Simulation summary

crystal; space group; case; method; result
gaseous Ru(C6H6)(C4H6); -; name: (benzene)(butadiene)ruthenium; ωB97X-D3(BJ); zero-point energy 5.254 eV
cubic strontium titanate; No. 221; substitutional Ru on the Ti site; hybrid DFT (HSE06); "distance from the Ru atom to its nearest neighbour, O (charge +4) 1.83 Å; displacement of the Ru atom from the lattice site (charge +4) 0.00 Å; distance from the Ru atom to its nearest neighbour, O (charge +3) 1.82 Å; displacement of the Ru atom from the lattice site (charge +3) 0.00 Å; distance from the Ru atom to its nearest neighbour, O (charge +2) 1.87 Å; displacement of the Ru atom from the lattice site (charge +2) 0.00 Å"